Calculated properties

Ir(Me-amd)(CO)₂-based thermal ALD of iridium on iridium (111) with (CH₃)₂NNH₂ as the second reactant, doses: 10 Pa for 2 s then 100 Pa for 10 s, with 5 s purges, Me-amd: N,N'-dimethylacetamidinate; a mean-field microkinetic model on rev-vdW-DF2 (worse than guessing on published processes) (remark: this model missed its lab check; the model has no sink for the precursor's carbon, so any that stays limits growth; by-products leave only because the model's crowding weakens their binding; self-limited growth, with solid C favoured; growth that counts as self-limited may still rise with the dose); net Ir growth per cycle (200 °C) 0.85 atoms/nm²; net Ir growth per cycle (300 °C) 24 atoms/nm²